Computed values

- Al-on-In substitutional defect near the amorphous Al2O3/amorphous In3GaZn2O8 heterointerface, 6.6 Å into the amorphous In3GaZn2O8 from interface 1: DFT (r2SCAN) (remark: one site in one model; shallow levels aren't counted) q for E_VBM ≤ E_F ≤ E_CBM in a-In3GaZn2O8 0.00 e